crystal & symmetry & case & functional & remark & result \\
\hline
hexagonal Ti3IrPdIn3 & No. 174 & - & HSE06 & - & density of states within about 0.4 eV of the Fermi energy 0.506 states/eV per atom \\
YMn8Fe4 & I4/mmm & - & HSE06 & - & density of states within about 0.4 eV of the Fermi energy 0.467 states/eV per atom; electron spin polarization in an energy window around EF -43.81 %; highest spin moment of any atom 4.056 μ_B \\
tetragonal Cu3AsS4 & No. 121 & substitutional Rh impurity at the As site (Rh_As), 1/4 substitution & PBEsol & - & density of states within about 0.4 eV of the Fermi energy 0.328 states/eV per atom \\
trigonal Na3Li3ZnNi2O6 & No. 157 & - & PBEsol & - & density of states within about 0.4 eV of the Fermi energy 0.310 states/eV per atom; electron spin polarization in an energy window around EF -93.89 %; highest spin moment of any atom 1.452 μ_B; mixing energy relative to NaLiZnO2 and NaLiNiO2 in the P3m1 structure 20.19 meV atom⁻¹ \\
V7Rh & Im-3m & - & r2SCAN & - & density of states within about 0.4 eV of the Fermi energy 1.202 states/eV per atom \\
Mg2Ga & P-62m & Pb substituting for Mg (13-fold site), 1 in 18 & HSE03 & doubtful & density of states within about 0.4 eV of the Fermi energy 0.303 states/eV per atom \\
cubic WIr3 & No. 221 & neutral O in an interstitial position (O_i), 32-atom supercell & r2SCAN+rVV10 & - & density of states within about 0.4 eV of the Fermi energy 0.669 states/eV per atom \\
trigonal Pt4S2Se5Te & No. 156 & neutral missing S atom (v_S) (site 1 of 2), 36-atom supercell & HSE12 & - & density of states within about 0.4 eV of the Fermi energy 0.152 states/eV per atom \\